- (100) surface of δ-ZnCl2, reaction Zn* + 2 Cl* + 2 pyridine(g) → Zn vacancy + ZnCl2(py)2(g) (py = pyridine) at a top Zn atom (originally bonded to 4 Cl), 1.82 nm² surface cell: RPBE//r2SCAN+rVV10 (remark: not checked against measurements) overall reaction energy per atom removed -0.02 eV